crystal	case	functional	mean Born charge of yttrium [e]	mean Born charge of zirconium [e]	mean Born charge of oxygen [e]	mean Born charge of chlorine [e]
polar Pca2₁ phase of ZrO₂ with 6.25 cat.% Y and Cl on 3.12% of anion sites	fully relaxed Zr₃₀Y₂O₆₂Cl₂ supercell, one special quasi-random structure	r2SCAN+rVV10	3.99	5.35	-2.68	-1.19